{"compound": "Lu11CuTa4O28", "space_group": "P1", "method": "r2SCANh", "ΔEf [eV atom⁻¹]": -3.5}
{"compound": "SiTeTh", "space_group": "I4/mmm", "method": "r2SCAN+rVV10", "mean atomic volume [Å3/atom]": 27}
{"compound": "BCPSi", "space_group": "P3m1", "method": "HSE06 with spin-orbit coupling", "calculated band gap [eV]": 1.4}
{"compound": "HgSrTe2", "space_group": "I4/mcm", "method": "r2SCAN+rVV10", "mean atomic volume [Å3/atom]": 31}
{"compound": "KO5V2", "space_group": "C2/m", "method": "DFT (r2SCAN)", "ΔEf [eV atom⁻¹]": -2.6}
{"compound": "hafnium dichloride", "space_group": "P63/mmc", "method": "r2SCAN+D4", "sliding barrier ΔE_slide [meV/Å^2]": 0.88, "barrier height for layer gliding (at the higher-barrier gap where there are two) [meV/Å^2]": 0.88}
{"compound": "Ba2Ca3N6Si2(001) surface", "space_group": "C2/m", "method": "DFT (r2SCAN)", "remark": "may be polar", "γ_surf [J/m2]": 1.8}
{"compound": "Hf5ZrS8", "space_group": "Cm", "method": "revTPSS", "magnetization M [Bohr magnetons per atom]": 0.0}